Computed values

crystal, symmetry, system, method, second-order elastic constant C11 [GPa], second-order elastic constant C12 [GPa], second-order elastic constant C13 [GPa], second-order elastic constant C33 [GPa], second-order elastic constant C44 [GPa]
TaAg₃, "I4/mmm, No. 139", on the lattice of TaPd3, EAM (force field), 216.7, 257.4, 171.5, 225.5, 78.03